## α-aluminum(III) oxide (No. 167), C_O-Cu_i complex, charge -1, C1 symmetry, local vibrational mode: the highest of 2
PBEsol at r2SCAN's lattice results
remark: its lab check passed, but had no case like this
harmonic frequency ω: 1019 cm⁻¹

## (111)-oriented silicon passivated with one hydrogen atom on each topmost atom, ordered monolayer of the alkene C8H8 (Si-H* + R-CH=CH2 → Si-CH2CH2R*, R = phenyl), molecular coverage 3.91 nm⁻², 2 per periodic cell
optB88-vdW on rev-vdW-DF2 geometries results
remark: this kind of calculation missed its lab check; such changes were mostly too negative
work function change upon coating (vacuum level shift, no band bending): -0.51 eV

## single In impurity atom in fluorosilicate glass (FSG) (SiOF) with 7% F, charge q = +1, average of all cells
HSE06 on r2SCAN geometries results
remark: not checked against measurements; the glass is a bond-switching model
diffusion barrier for 10 Å of travel starting at the global-minimum site: 1.20 eV

## SiMe2(NMe2)2 adsorbed on bare Si0.5Ge0.5(100), with buckled dimers (p(2×2)), molecularly adsorbed at 0.82 per nm²
r2SCAN+rVV10 results
remark: one random arrangement of the alloy; at best metastable, as a reacted form is lower in r2SCAN+rVV10
sum of the net atomic Bader charges over the adsorbate: -0.06 e
ΔE_vac on adsorption: -1.47 eV